Simulation summary

formula & space group & method & result \\
\hline
Sn2NiSc & Cmcm & DFT-r2SCAN & mean Bader basin volume (Sc) 13.8 Å³; mean Bader basin volume (Ni) 17.0 Å³; mean Bader basin volume (Sn) 26.0 Å³ \\
V6W5Mn & Immm & DFT-r2SCAN & elastic constant (C44) 75.0 GPa; elastic constant (C55) 120 GPa; elastic constant (C66) 70.6 GPa \\
Bi3AlTe6 & Cmc21 & r2SCAN+rVV10 & electrons per atom (filled shells, Bi 6s) 2.0; band centre from the valence band top (filled shells, Bi 6s) -10.77 eV; electrons per atom (filled shells, Bi 6p) 2.5; electrons per atom (filled shells, Al 3p) 1.9; electrons per atom (filled shells, Te 5s) 1.8; band centre from the valence band top (filled shells, Te 5s) -10.65 eV \\
Ga2Fe3Mn4 & P-1 & DFT-r2SCAN & electrons per atom (filled shells, Ga 4p) 2.9; band centre from the Fermi level (filled shells, Ga 4p) -3.55 eV \\